DFT results

r²SCAN run on Co8In [I4/mmm], (001) surface, 7.1 Å film finished: surface energy = 2.09 J/m²
GGA-PBEsol run on Ti2PbN [R-3m] finished: mean atomic volume = 15.0 A^3/atom
HSE run on Ga2Al3BAs6 [Cm], neutral Al interstitial, 72-atom cell finished: calculated maximum bandgap in the neighbourhood of the Fermi energy = 0.814 eV, calculated energy of the lowest unoccupied state relative to the highest occupied state = 0.814 eV, cell spin magnetic moment = 1 Bohr magnetons, largest local spin magnetic moment μ_spin = 0.077 Bohr magnetons
r²SCAN run on ordered Cd0.25Zn0.75Se0.25Te0.75 [R3m], iodine at the tellurium position (I_Te) (site 3 of 3), 1 in 12 finished: unit-cell parameter a = 4.363 angstrom, lattice constant c = 42.54 angstrom, average bond length at the dopant site (4 nearest neighbors) = 2.883 angstrom, ΔV_atom/V_atom = 2.033 %
LAK run on ordered Mg0.5Hg0.5Se0.25Te0.75 [Pm] finished: mean atomic volume = 34.3 A^3/atom
GGA-PBEsol run on Mg7NiO8 [P4/mmm], neutral Mg vacancy (site 1 of 4), 32-atom cell finished: N(E) within ~0.4 eV of E_F = 0.369 states/eV per atom, cell spin magnetic moment = 0.078 Bohr magnetons, largest local spin magnetic moment μ_spin = 0.038 Bohr magnetons
GGA-PBEsol run on SrAc2S2H4 [I4/mmm], (100)-oriented surface, 4.2 Å film finished: ionization potential (IP) = 3.91 eV
GGA-PBEsol run on ordered GaAs0.5Sb0.5 [P2_1], (100)-oriented surface, 11.4 Å film finished: N(E) within ~0.2 eV of E_F = 0.259 states/eV per atom
r2SCAN+SOC run on TiIn2 [Cmmm] finished: N(E) within ~0.2 eV of E_F = 0.466 states/eV per atom
r²SCAN run on SrCu2Se2 [P-3m1], (11-20)-oriented surface, 8.2 Å film finished: CBM depth below vacuum = 2.48 eV
HISS run on HfS2 (hafnium disulfide), zirconium at the hafnium position (Zr_Hf) in a sheet, 1 in 16 finished: ionization potential (IP) = 7.50 eV
PET-OMat-S (machine-learned potential) run on Ca2Zn7Ga [P-4m2] finished: bulk modulus B = 53 GPa
r²SCAN run on Co2B (dicobalt boride) [I4/mcm], (100)-oriented surface, 4.9 Å film finished: N(E) within ~0.2 eV of E_F = 0.912 states/eV per atom, spin polarization ratio near the Fermi energy = -74.11 %, largest local spin magnetic moment μ_spin = 1.713 Bohr magnetons
PET-OMat-S (machine-learned potential) run on Pd3NiSi4 [Pm], neutral Ni-on-Pd antisite (site 3 of 3), 32-atom cell, from the pure elements finished: E_form = 0.22 eV
GGA-PBEsol run on Hg4Zn2Se3Te3 [Pm], gallium at the mercury position (Ga_Hg) (site 4 of 4), 1 in 8 finished: calculated energy of the lowest unoccupied state relative to the highest occupied state = 0.000 eV
rev-vdW-DF2 run on TiSn3S7Se [Pm], freestanding sheet, 1 layer finished: CBM depth below vacuum = 6.13 eV
HSE run on Ni10InSn5 [Immm] finished: mean atomic volume = 14.0 A^3/atom
GGA-PBEsol run on BaMgAu [P4/nmm], (100)-oriented surface, 13.4 Å film finished: work function = 2.87 eV
SevenNet-l3i5 (machine-learned potential) run on Ba8S7O [P-3m1] finished: v_t (polycrystal) = 2.009 km/s, Debye temperature Θ_D from the average sound velocity = 211.3 K
r2SCAN+rVV10 run on Zr2IrPtSi2 [Pmn2_1], neutral antisite zirconium on the iridium sublattice (Zr_Ir), 24-atom cell finished: N(E) within ~0.4 eV of E_F = 0.452 states/eV per atom
r²SCAN run on WRh3 [P63/mmc] finished: N(E) within ~0.4 eV of E_F = 0.678 states/eV per atom
AK13 run on Pb4TeSO10 [Cm] finished: directionally averaged hole effective mass (harmonic mean) = 2.062 m0
r²SCAN run on BC8 silicon, substitutional beryllium dopant (Be_Si), 1 in 64 finished: unit-cell parameter a = 6.629 angstrom, average bond length at the dopant site (4 nearest neighbors) = 2.279 angstrom, ΔV_atom/V_atom = -0.816 %
HSE run on La2Cu2Ga [Immm] finished: calculated bandgap energy = 0.00 eV